Simulation summary

At the HSE06+D3 level, 1T-HfS2 (P-3m1) (-1% uniaxial strain along [0001]) shows a theoretical minimum direct band gap of 2.827 eV, a harmonic mean of the directional hole effective masses of 0.782 mₑ, an E(ε) − E(0) of 0.322 meV atom⁻¹ and a longitudinal stress in uniaxial tension (+) or compression (−) of -0.263 GPa.
At the PET-OMat-S (machine-learned potential) level, MnCo4In3 (R-3m) (ε_biax = +1% in the (0001) plane) shows an average volume per atom of 14.6 Å³/atom.
At the r2SCAN level, UCo2Ni2In (C2221) shows a formation energy of -0.06 eV atom⁻¹.
According to LAK, Rb3MnO4 (I-42m) has a net magnetic moment μ of 0.25 μB/atom.